Calculated properties

vacancy-compensated La-doped Pca2₁ ZrO2, La on 6.25% of cation sites and vacancies on 1.56% of O sites, film orientation (111), biaxial strain +1%, one Zr30La2O63 SQS, switching path: uniform, via tetragonal
functional: r2SCAN
remark: not checked against measurements; the tetragonal structure is distorted
polarization switching barrier: 43.0 meV per formula unit
energy offset of the reversed-polarization state from the starting state, without dopant migration: 35.2 meV per formula unit
Ps = ΔP/2 along the c axis: 41.6 μC/cm2

vacancy-compensated Sr-doped Pca2₁ Hf0.75Zr0.25O2, Sr on 6.25% of cation sites and vacancies on 3.12% of O sites, stress-free, one Hf23Zr7Sr2O62 SQS, homogeneous ferroelectric reversal, oxygen shifting across the cation planes via the Pbcm phase
functional: LDA
remark: not checked against measurements
polarization switching barrier: 134.7 meV per formula unit
energy offset of the reversed-polarization state from the starting state, without dopant migration: -3.3 meV per formula unit
Ps = ΔP/2 along the c axis: 62.7 μC/cm2